Simulation summary

(11$\bar{2}$0) In$_{6}$MgSn$_{2}$ surface (#164), 5.2 Å film
functional: MACE-MPA-0 (machine-learned potential)
surface energy σ: 0.32 J m⁻²

(100) PdV$_{5}$ surface (#12), 13.3 Å film
functional: DFT-HSE06
calculated bandgap: 0.00 eV

Cl$_{4}$Cs$_{2}$F$_{2}$Se (#139), substitutional aluminum on the selenium site ($\mathrm{Al_{Se}}$), 1 in 4
functional: DFT-HSE06
calculated widest band gap in the vicinity of the Fermi level: 2.994 eV
calculated E$_{LUMO}$ − E$_{HOMO}$: 0.496 eV
total magnetization of the cell: 1 μ_B
highest spin magnetic moment among all atomic sites: 0.143 μ_B

TaSi2C3 (Cm), Sc substituting for Ta (site 2 of 2), 1 in 6
functional: MACE-MPA-0 (machine-learned potential)
substitution energy E$_{sub}$: -1.03 eV

ordered Sr$_{0.25}$Ca$_{0.75}$SnO$_{3}$ (#6)
functional: DD-r2SCANH
calculated widest band gap in the vicinity of the Fermi level: 5.235 eV
calculated E$_{LUMO}$ − E$_{HOMO}$: 5.235 eV

CaCu$_{4}$Mg$_{2}$ (#139), neutral vacant calcium site ($\mathrm{Va_{Ca}}$), 28-atom cell, from the pure elements
functional: DFT-HSE06
remark: doubtful: it includes the strain energy of another functional's geometry
formation energy: 2.42 eV

Al$_{3}$Ru$_{2}$Zn (#123), substitutional magnesium on the zinc site ($\mathrm{Mg_{Zn}}$), 1 in 4
functional: SevenNet-0 (machine-learned potential)
substitution energy E$_{sub}$: 0.22 eV

RuZr$_{4}$ (#87), neutral vacant ruthenium site ($\mathrm{Va_{Ru}}$), 25-atom cell, Ru-rich
functional: r2SCAN+rVV10
remark: doubtful: it includes the strain energy of another functional's geometry
formation energy: 2.21 eV

HfPd$_{3}$, (0001)-oriented slab, about 12 Å thick, with Ni for the outermost Pd
functional: DFT-HSE06
work function: 4.66 eV

InAl3AsSb3 (Cm), (010) surface, 6.5 Å film
functional: HSEsol
ionization potential (IP): 5.38 eV

Co$_{3}$FeMnNi$_{3}$ (#47)
functional: r2SCAN+rVV10
density of states within about 0.4 eV of the Fermi energy: 0.690 states/eV per atom
near-E$_{F}$ spin polarization: -55.12 %
highest spin magnetic moment among all atomic sites: 3.522 μ_B

LaNi$_{9}$Y$_{2}$ (#12), substitutional cobalt on the nickel site ($\mathrm{Co_{Ni}}$) (site 3 of 3), 1 in 27
functional: DFT-r2SCAN
near-E$_{F}$ spin polarization: -31.79 %
highest spin magnetic moment among all atomic sites: 1.653 μ_B

Ti6C2N (P42/mnm), (101) surface, 8.7 Å film
functional: DFT-HSE06
density of states within about 0.2 eV of the Fermi energy: 0.369 states/eV per atom

S$_{3}$SeVW (#44)
functional: r2SCAN+D3(BJ)
density of states within about 0.4 eV of the Fermi energy: 0.135 states/eV per atom
near-E$_{F}$ spin polarization: -54.15 %
highest spin magnetic moment among all atomic sites: 1.013 μ_B

ZrTi7C4 (Pm)
functional: r2SCAN+D3(BJ)-ATM
density of states within about 0.4 eV of the Fermi energy: 0.612 states/eV per atom

BaScTe$_{3}$ (#12)
functional: DFT-PBEsol
conduction-band effective mass: 0.51 m0